Calculated properties

## LuSc3Nb4Si4 [I4mm]
HSE results
remark: doubtful: it includes the strain energy of another functional's geometry
mixing energy relative to ScNbSi and LuNbSi in the P4/nmm structure: 4.429 meV atom⁻¹